Task: estimate the r2SCAN ΔSCF result for a Si–B defect pair (Si_B–B_N) in h-boron nitride (at the measured lattice, charge -1, atom: B with 2 B at 1.60 Å and 1 Si at 1.75 Å, part of the defect) (remark: such values missed their lab check, which had only other elements).
Answer: EB(B 1s) − EB(B 1s, perfect crystal) -6.44 eV, initial-state term of ΔEB(B 1s) (defective minus perfect crystal) -5.22 eV and final-state term of the B 1s CLS (referenced to the defect-free bulk) -1.22 eV

Q: What does PBEsol ΔSCF on r2SCAN+rVV10 geometries give for a B atom (in BCl; bonded to Cl, and to 2 O of the surface) of the adsorbed product of the step O-H* + O-BCl2* → (O)2BCl* + HCl (earlier: BCl3 binds at O-H and loses Cl as HCl) on α-cristobalite SiO2(101) with 4.9 single silanols per nm² (coverage 0.61 per nm²) (remark: not checked against measurements; the product may have lower forms)?
A: The B 1s BE shift from B with 3 bonded Cl neighbors in BCl₃ vapor is -0.68 eV.

Q: What does HSE06 ΔSCF on r2SCAN+rVV10 geometries give for a B atom (bonded to 3 F, and to N of the surface) of intact adsorbed BF3 on clean GaN(101̄0) surface (adsorbate coverage of 1.01 per nm²) (remark: not checked against measurements; partly dissociated, with a bond stretched by over 18%)?
A: The B 1s BE shift from B with 3 bonded F neighbors in BF₃ vapor is -4.69 eV.

Task: estimate the HSE06 ΔSCF on r2SCAN geometries result for Be on B's site in cubic BAs (F-43m) (charge -1, atom: B with 4 As at 2.06 to 2.08 Å, 3.4 Å from the defect) (remark: such values missed their lab check, which had only other elements; one k-point can split like atoms by about 0.3 eV).
Answer: EB(B 1s) − EB(B 1s, perfect crystal) -0.45 eV